When Ruddlesden–Popper Sn2Ba3O7 is calculated with a search for surface states (r2SCAN), the computed band gap narrowing due to unoccupied surface states is 0.00 eV, the computed in-gap extent of occupied surface states above the bulk VBM is 0.11 eV and the computed combined extension of occupied and unoccupied surface states into the gap is 0.11 eV. We ran a search for surface states (r2SCAN+rVV10) on SnCdAg2SeS3 (Cm) (remark: may differ on a face or cut of like energy; a learned potential puts a cut that couldn't be used 0.15 J/m² lower) and found that its computed band gap narrowing due to unoccupied surface states is 0.00 eV, its computed in-gap extent of occupied surface states above the bulk VBM is 0.01 eV and its computed combined extension of occupied and unoccupied surface states into the gap is 0.01 eV. When Ag2Te4O11 (P-1) is calculated with a search for surface states (r2SCAN), the computed band gap narrowing due to unoccupied surface states is 0.04 eV, the computed in-gap extent of occupied surface states above the bulk VBM is 0.00 eV and the computed combined extension of occupied and unoccupied surface states into the gap is 0.04 eV. When chalcopyrite MgGeP2 is calculated with a search for surface states (r2SCAN+rVV10) (remark: may differ on a face or cut of like energy), the computed band gap narrowing due to unoccupied surface states is 0.49 eV, the computed in-gap extent of occupied surface states above the bulk VBM is 0.00 eV and the computed combined extension of occupied and unoccupied surface states into the gap is 0.49 eV. We ran a search for surface states (r2SCAN) on zinc-blende GaAs (F-43m) and found that its computed band gap narrowing due to unoccupied surface states is 0.00 eV, its computed in-gap extent of occupied surface states above the bulk VBM is 0.00 eV and its computed combined extension of occupied and unoccupied surface states into the gap is 0.00 eV. When ordered AgGaTe1.5S0.5 (C2) is calculated with a search for surface states (r2SCAN+rVV10) (remark: may differ on a face or cut of like energy), the computed band gap narrowing due to unoccupied surface states is 0.00 eV, the computed in-gap extent of occupied surface states above the bulk VBM is 0.00 eV and the computed combined extension of occupied and unoccupied surface states into the gap is 0.00 eV. When Ag2MgGeO4 (I-4) is calculated with a search for surface states (r2SCAN+rVV10) (remark: a learned potential puts a cut that couldn't be used 0.09 J/m² lower), the computed band gap narrowing due to unoccupied surface states is 0.00 eV, the computed in-gap extent of occupied surface states above the bulk VBM is 0.40 eV and the computed combined extension of occupied and unoccupied surface states into the gap is 0.40 eV. We ran a search for surface states (r2SCAN) on MgAg2SiSe4 (I-42m) and found that its computed band gap narrowing due to unoccupied surface states is 0.00 eV, its computed in-gap extent of occupied surface states above the bulk VBM is 0.00 eV and its computed combined extension of occupied and unoccupied surface states into the gap is 0.00 eV. When normal spinel Ga2MgO4 is calculated with a search for surface states (r2SCAN) (remark: may differ on a face or cut of like energy), the computed band gap narrowing due to unoccupied surface states is 0.29 eV, the computed in-gap extent of occupied surface states above the bulk VBM is 0.35 eV and the computed combined extension of occupied and unoccupied surface states into the gap is 0.64 eV. We ran a search for surface states (r2SCAN) on the strontium magnesium antimonide SrMg2Sb2 (P-3m1) and found that its computed band gap narrowing due to unoccupied surface states is 0.00 eV, its computed in-gap extent of occupied surface states above the bulk VBM is 0.00 eV and its computed combined extension of occupied and unoccupied surface states into the gap is 0.00 eV. When Sr2MgWO6 (I4/m) is calculated with a search for surface states (r2SCAN) (remark: may differ on a face or cut of like energy), the computed band gap narrowing due to unoccupied surface states is 0.00 eV, the computed in-gap extent of occupied surface states above the bulk VBM is 0.52 eV and the computed combined extension of occupied and unoccupied surface states into the gap is 0.52 eV. We ran a search for surface states (r2SCAN+rVV10) on the yttrium silver telluride YAg3Te3 (R-3) (remark: may differ on a face or cut of like energy; a learned potential puts a cut that couldn't be used 0.06 J/m² lower) and found that its computed band gap narrowing due to unoccupied surface states is 0.00 eV, its computed in-gap extent of occupied surface states above the bulk VBM is 0.00 eV and its computed combined extension of occupied and unoccupied surface states into the gap is 0.00 eV. When InZnPTe (R3m) is calculated with a search for surface states (r2SCAN+rVV10), the computed band gap narrowing due to unoccupied surface states is 0.00 eV, the computed in-gap extent of occupied surface states above the bulk VBM is 0.02 eV and the computed combined extension of occupied and unoccupied surface states into the gap is 0.02 eV. We ran a search for surface states (r2SCAN+rVV10) on CaAl2Si2-type BaCd2As2 (P-3m1) and found that its computed band gap narrowing due to unoccupied surface states is 0.00 eV, its computed in-gap extent of occupied surface states above the bulk VBM is 0.00 eV and its computed combined extension of occupied and unoccupied surface states into the gap is 0.00 eV. When ordered Ga0.875Al0.125As (F-43m) is calculated with a search for surface states (r2SCAN+rVV10), the computed band gap narrowing due to unoccupied surface states is 0.00 eV, the computed in-gap extent of occupied surface states above the bulk VBM is 0.00 eV and the computed combined extension of occupied and unoccupied surface states into the gap is 0.00 eV. We ran a search for surface states (r2SCAN) on the strontium palladium oxide Sr2PdO3 (Immm) (remark: the crystal distorts in a learned potential) and found that its computed band gap narrowing due to unoccupied surface states is 0.00 eV, its computed in-gap extent of occupied surface states above the bulk VBM is 0.00 eV and its computed combined extension of occupied and unoccupied surface states into the gap is 0.00 eV.